[hybrid DFT (HSE06)] BaGa4Se7 (BGSe) [Pc, no. 7]: calculated band gap = 2.57 eV; vs measured: band gap = 2.64 eV